DFT results

compound  symmetry  theory  formation energy [eV per atom]
Mo$_{4}$GaSiC$_{2}$  #187  PBEsol  -0.21